Simulation summary

Q: What does r²SCAN give for TiRh₂Cu intermetallic (Pmmn, No. 59)?
A: The position of the highest-frequency peak in the copper NQR spectrum is 0.255 MHz.

Task: estimate the r2SCAN+rVV10 result for Fr₂KScI₆ (francium potassium scandium iodide) (Fm3̄m, No. 225).
Answer: position of the highest-frequency peak in the iodine NQR spectrum 86.5 MHz

Q: What does r²SCAN give for Ba₂BiPtO₆ (barium bismuth platinum oxide) (Fm3̄m, No. 225)?
A: The position of the highest-frequency peak in the oxygen NQR spectrum is 2.73 MHz.

Task: estimate the r2SCAN+U result for Ba2FeCmO6 (Fm-3m).
Answer: position of the highest-frequency peak in the oxygen NQR spectrum 1.50 MHz

Task: estimate the r2SCAN+rVV10 result for Rb₂LiYCl₆ (rubidium lithium yttrium chloride) (Fm3̄m, No. 225).
Answer: position of the highest-frequency peak in the chlorine NQR spectrum 3.52 MHz

Q: What does r²SCAN give for Ba₂BiGaO₆ (barium bismuth gallium oxide) (Fm3̄m, No. 225)?
A: The position of the highest-frequency peak in the oxygen NQR spectrum is 2.44 MHz.

Q: What does r²SCAN give for Mg2Rh4InGe (P4/mmm)?
A: The position of the highest-frequency peak in the germanium NQR spectrum is 0.045 MHz.

Task: estimate the r²SCAN result for Ba₂ZnTcO₆ (barium zinc technetium oxide) (Fm3̄m, No. 225).
Answer: position of the highest-frequency peak in the oxygen NQR spectrum 0.875 MHz

Task: estimate the r²SCAN result for YAg₃Ti₄O₁₂ (yttrium silver titanium oxide) (Im3̄, No. 204).
Answer: position of the highest-frequency peak in the titanium NQR spectrum 3.15 MHz, V_zz(O) 2.91 ×10²¹ V/m², asymmetry parameter of the electric field gradient at O 0.66, magnitude of the O quadrupole coupling constant 1.80 MHz and position of the highest-frequency peak in the oxygen NQR spectrum 0.505 MHz

Q: What does r²SCAN give for NaSr4B3N6 (Im-3m)?
A: The position of the highest-frequency peak in the nitrogen NQR spectrum is 0.418 MHz.

Q: What does r²SCAN give for Rb₂CeTeO₆ (Fm3̄m, No. 225)?
A: The position of the highest-frequency peak in the oxygen NQR spectrum is 2.17 MHz.

Task: estimate the r2SCAN+rVV10 result for Cs₂LiTlBr₆ (cesium lithium thallium bromide) (Fm3̄m, No. 225).
Answer: position of the highest-frequency peak in the bromine NQR spectrum 116 MHz